Calculated properties

r²SCAN run on orthorhombic Pd2Co (space group Immm), H interstitial finished: change of the cell's net moment with one H atom added = -0.31 μB, net moment lost on adding one H atom = 0.31 μB